C1 Ge3 Ti4 (Pm, #6) by PET-OMAD-S (machine-learned potential) => lowest optical phonon at the zone centre (negative if imaginary) 97.68 cm⁻¹